The (1 0 0) facet of stishovite (SiO2) (P42/mnm, no. 136) (6.3 Å slab) was studied in LAK (remark: doubtful: it includes the strain energy of another functional's geometry), where its γ_surf equals 1.27 J m⁻². In experiments on SiO2 (phase not stated), the mean surface energy is 0.3 J/m².